ScZr3Cu4 (P4/mmm) by r2SCAN => density of states within about 0.4 eV of the Fermi level 1.040 states/eV per atom
Hf2ZrMo3N6 (P-62m) by PBEsol => density of states within about 0.4 eV of the Fermi level 0.298 states/eV per atom
orthorhombic In2SnGeGa2S6 (No. 38) by r²SCAN+SOC => density of states within about 0.4 eV of the Fermi level 0.334 states/eV per atom
orthorhombic Hf3Ir5 (No. 55) by PBEsol (remark: doubtful: the average over energy may be far from the value at the Fermi level itself, and can even change the other way) => density of states within about 0.4 eV of the Fermi level 0.427 states/eV per atom
Ba6Re2N6O (R-3), -0.8% biaxial strain in the (0001) plane by HSE06 => density of states within about 0.4 eV of the Fermi level 0.365 states/eV per atom, largest spin moment on one atom 0.096 μB
trigonal Ta6PdSn (No. 143) by OFR2 (remark: doubtful: the average over energy may be far from the value at the Fermi level itself, and can even change the other way) => density of states within about 0.4 eV of the Fermi level 1.001 states/eV per atom
orthorhombic Pt3Ni2CuAl6 (No. 65), (001)-plane biaxial strain: -2.25% by AM05 => density of states within about 0.4 eV of the Fermi level 0.367 states/eV per atom
cubic Cu4Al (No. 198) by vdW-DF3-opt2 (remark: doubtful) => density of states within about 0.4 eV of the Fermi level 0.305 states/eV per atom
monoclinic Ag5Te2Se (No. 15), (001)-plane biaxial strain: +2.4%, cell clamped out of plane by PBEsol (remark: doubtful: the average over energy may be far from the value at the Fermi level itself, and can even change the other way) => density of states within about 0.4 eV of the Fermi level 0.368 states/eV per atom
orthorhombic Sc4PSeS2 (No. 74), ordering with Imma symmetry, 46% of pairs unlike by PBEsol => density of states within about 0.4 eV of the Fermi level 0.430 states/eV per atom, energy relative to the P2/m order -0.722 meV/atom
tetragonal HfScIr2 (No. 131), uniaxial strain ∥ [100]: +1.2% by HSE06 (remark: doubtful: the cells may differ in a second way, such as a distortion that only some of them made, so their differences needn't come from the stated change) => density of states within about 0.4 eV of the Fermi level 0.417 states/eV per atom
cubic Rh2AgGe (No. 225) by PBEsol => density of states within about 0.4 eV of the Fermi level 0.521 states/eV per atom
monoclinic Hf6CN5 (No. 12), uniaxial strain ∥ [010]: -1.6% by PBEsol => density of states within about 0.4 eV of the Fermi level 0.261 states/eV per atom, energy relative to the unstrained cell 3.786 meV/atom, uniaxial stress, positive in tension -6.646 GPa
orthorhombic GaAs (No. 63) by PBEsol => density of states within about 0.4 eV of the Fermi level 0.335 states/eV per atom
Au4In3Sn3Sb2 (R3m), -0.5% biaxial strain in the (0001) plane by PBEsol => density of states within about 0.4 eV of the Fermi level 0.429 states/eV per atom, energy relative to the unstrained cell 0.100 meV/atom, mean in-plane stress, positive in tension -0.226 GPa
cubic Co8Fe4Si3Ge (No. 221) by optB88-vdW+SOC => density of states within about 0.4 eV of the Fermi level 1.201 states/eV per atom, largest spin moment on one atom 2.676 μB, largest orbital moment on one atom, in size 0.076 μB
triclinic CaLa3Au2Si2 (No. 1) by BEEF-vdW => density of states within about 0.4 eV of the Fermi level 0.788 states/eV per atom
tetragonal Ag2FeCuSb2O8 (No. 81) by PBEsol (remark: doubtful) => density of states within about 0.4 eV of the Fermi level 0.272 states/eV per atom, spin polarisation near the Fermi level -41.05 %
monoclinic VTa5C6 (No. 12), at the lattice parameters of VZr5C6 by PBEsol => density of states within about 0.4 eV of the Fermi level 0.444 states/eV per atom
orthorhombic Ti8P2Sb5As (No. 42) by HISS => density of states within about 0.4 eV of the Fermi level 0.466 states/eV per atom
tetragonal Co3AuN (No. 115) by PBEsol (remark: not the ground state; doubtful: the average over energy may be far from the value at the Fermi level itself, and can even change the other way) => density of states within about 0.4 eV of the Fermi level 1.557 states/eV per atom
Ni5PdIn9 (P31m) by AM05 => density of states within about 0.4 eV of the Fermi level 0.338 states/eV per atom
TaIrGe (P-42m) by HSE06 => density of states within about 0.4 eV of the Fermi level 0.078 states/eV per atom
orthorhombic Mo3RuIrPt (No. 38) by revTPSS => density of states within about 0.4 eV of the Fermi level 0.791 states/eV per atom
Nb2Sn3Te10 (P-3m1) by LDA => density of states within about 0.4 eV of the Fermi level 0.625 states/eV per atom
orthorhombic PdGe2 (No. 64), at the lattice parameters of CoGe2 by HISS => density of states within about 0.4 eV of the Fermi level 0.243 states/eV per atom
Co7Al2 (P-3m1), spins ferromagnetic by LDA => density of states within about 0.4 eV of the Fermi level 1.339 states/eV per atom, spin polarisation near the Fermi level -68.69 %, largest spin moment on one atom 1.584 μB
rhombohedral Y5Ti3N8 (No. 166), uniaxial strain ∥ [1-100]: +1.6% by N12 => density of states within about 0.4 eV of the Fermi level 0.287 states/eV per atom, energy relative to the unstrained cell 3.010 meV/atom, uniaxial stress, positive in tension 5.140 GPa
Mo2Co5NiAl4 (I4/mmm) by OFR2 => density of states within about 0.4 eV of the Fermi level 0.641 states/eV per atom
Zr3Hf5Si8 (Pm) by PBEsol => density of states within about 0.4 eV of the Fermi level 0.286 states/eV per atom
Cu2ZnPbTe4 (Aem2) by vdW-DF2 => density of states within about 0.4 eV of the Fermi level 0.480 states/eV per atom
tetragonal Mo3Co4Ni5 (No. 123) by PBEsol => density of states within about 0.4 eV of the Fermi level 1.300 states/eV per atom